First-principles data

water-solvated [Cu(C5HF6O2)(H2O)2] complex, distorted tetrahedral, singlet, ligand bound by 2 carbonyl O; ligand, in any protonation state: hexafluoroacetylacetonate; ωB97M-V/SMD//B3LYP-D4 with no outer waters; IAO partial charge of Cu 0.76 e; intrinsic atomic orbital charge on the hexafluoroacetylacetonate ligand -0.87 e; average H2O ligand charge (IAO) 0.06 e; partial charge on the most positive H atom from intrinsic atomic orbital analysis 0.432 e
aqueous [Cu(C5H5N)(H2O)4]²⁺, square pyramidal, doublet, ligand bound by 1 ring N; ligand, in any protonation state: pyridine; ωB97M-V/SMD//B3LYP-D4 with no outer waters; IAO partial charge of Cu 1.44 e; intrinsic atomic orbital charge on the pyridine ligand 0.19 e; average H2O ligand charge (IAO) 0.09 e; partial charge on the most positive H atom from intrinsic atomic orbital analysis 0.444 e; Cu spin population 0.75
[Cu(C2H3O2)(OH)]⁻ dissolved in water, linear, singlet, ligand bound by 1 carboxyl O; ligand, in any protonation state: acetate; ωB97M-V/SMD//B3LYP-D4 with no outer waters; IAO partial charge of Cu 0.66 e; intrinsic atomic orbital charge on the acetate ligand -0.84 e; intrinsic atomic orbital (IAO) charge of the hydroxo ligand -0.82 e; partial charge on the most positive H atom from intrinsic atomic orbital analysis 0.368 e
Cu(C3H2O4)2(H2O)³⁻ ion in water solution, T-shaped, singlet, ligand bound by 2 carboxyl O; ligand, in any protonation state: malonate; ωB97M-V/SMD//B3LYP-D4 with no outer waters; IAO partial charge of Cu 0.71 e; mean intrinsic atomic orbital charge per malonate ligand -1.79 e; intrinsic atomic orbital (IAO) charge of the aqua ligand -0.12 e; partial charge on the most positive H atom from intrinsic atomic orbital analysis 0.376 e
aqueous [CuF4]²⁻ ion, square planar, doublet; ωB97M-V/SMD//B3LYP-D4 with no outer waters; IAO partial charge of Cu 1.48 e; mean q_IAO per F ligand -0.87 e; Cu spin population 0.77
aqueous [Cu(C2H4NO2)(H2O)3]⁺, square pyramidal, doublet, ligand bound by 1 O on N and 1 carbonyl O, protonated at amide N; ligand, in any protonation state: acetohydroxamate; ωB97M-V/SMD//B3LYP-D4 with no outer waters; IAO partial charge of Cu 1.43 e; intrinsic atomic orbital charge on the acetohydroxamate ligand -0.66 e; average H2O ligand charge (IAO) 0.08 e; partial charge on the most positive H atom from intrinsic atomic orbital analysis 0.443 e; Cu spin population 0.74
water-solvated [Cu(C3H4N2)(OH)] complex, linear, singlet, ligand bound by 1 ring N, protonated at ring N; ligand, in any protonation state: pyrazole; ωB97M-V/SMD//B3LYP-D4 with no outer waters; IAO partial charge of Cu 0.68 e; intrinsic atomic orbital charge on the pyrazole ligand 0.14 e; intrinsic atomic orbital (IAO) charge of the hydroxo ligand -0.82 e; partial charge on the most positive H atom from intrinsic atomic orbital analysis 0.377 e
[Cu(C4H4NO2)(H2O)4]⁺ cation in water, square pyramidal, doublet, ligand bound by 1 amide N; ligand, in any protonation state: succinimidate; ωB97M-V/SMD//B3LYP-D4 with no outer waters; IAO partial charge of Cu 1.42 e; intrinsic atomic orbital charge on the succinimidate ligand -0.57 e; average H2O ligand charge (IAO) 0.04 e; partial charge on the most positive H atom from intrinsic atomic orbital analysis 0.440 e; Cu spin population 0.75
water-solvated [Cu(C4H4O6)(H2O)3] complex, octahedral, doublet, ligand bound by 1 alcohol OH and 2 carboxyl O, protonated at alcohol O and coordinated alcohol O; ligand, in any protonation state: L-tartrate; ωB97M-V/SMD//B3LYP-D4 with no outer waters; IAO partial charge of Cu 1.43 e; intrinsic atomic orbital charge on the L-tartrate ligand -1.65 e; average H2O ligand charge (IAO) 0.08 e; partial charge on the most positive H atom from intrinsic atomic orbital analysis 0.439 e; Cu spin population 0.77
aqueous [Cu(C6H4O2)(H2O)2], distorted tetrahedral, doublet, ligand bound by 2 phenolic O; ligand, in any protonation state: catecholate; ωB97M-V/SMD//B3LYP-D4 with no outer waters (remark: a ligand is largely a radical, so the oxidation state is only formal); IAO partial charge of Cu 0.77 e; intrinsic atomic orbital charge on the catecholate ligand -0.88 e; average H2O ligand charge (IAO) 0.06 e; partial charge on the most positive H atom from intrinsic atomic orbital analysis 0.430 e; Cu spin population 0.03
aqueous [Cu(C2H2O2S)(H2O)2]⁻, distorted T-shaped, singlet, ligand bound by 1 thiol S; ligand, in any protonation state: thioglycolate; ωB97M-V/SMD//B3LYP-D4 with no outer waters; IAO partial charge of Cu 0.62 e; intrinsic atomic orbital charge on the thioglycolate ligand -1.63 e; average H2O ligand charge (IAO) 0.00 e; partial charge on the most positive H atom from intrinsic atomic orbital analysis 0.436 e
[Cu(NH3)5]²⁺ in aqueous solution, square pyramidal, doublet; ωB97M-V/SMD//B3LYP-D4 with no outer waters; IAO partial charge of Cu 1.36 e; average ammine ligand charge (IAO) 0.13 e; partial charge on the most positive H atom from intrinsic atomic orbital analysis 0.338 e; Cu spin population 0.69
[Cu(C2O4)(H2O)]⁻ dissolved in water, distorted T-shaped, singlet, ligand bound by 2 carboxyl O; ligand, in any protonation state: oxalate; ωB97M-V/SMD//B3LYP-D4 with no outer waters; IAO partial charge of Cu 0.74 e; intrinsic atomic orbital charge on the oxalate ligand -1.83 e; intrinsic atomic orbital (IAO) charge of the aqua ligand 0.10 e; partial charge on the most positive H atom from intrinsic atomic orbital analysis 0.442 e